First-principles data

| formula | space group | case | functional | result |
|---|---|---|---|---|
| ZrSi2 | Cmcm | -3% biaxial strain in the (001) plane | r²SCAN | mean density of states in a window of roughly ±0.2 eV centred on E_F 0.182 states/eV per atom; E(ε) − E(0) 25.43 meV/atom; mean in-plane stress (negative in compression) -8.528 GPa |
| Co4N | Pm-3m | +1% uniaxial strain along [111] | GGA-PBEsol | net spin moment 1.2 Bohr magnetons per atom |
| La2Pd2O3N | Fmmm | - | MACE-MPA-0 (machine-learned potential) | volume per atom 14 Å³/atom |
| AlInN2 | P-4m2 | ε_[100] = +2%, uniaxial | r²SCAN | E(ε) − E(0) 3.612 meV/atom; applied uniaxial stress (σ > 0 for tension) 4.458 GPa |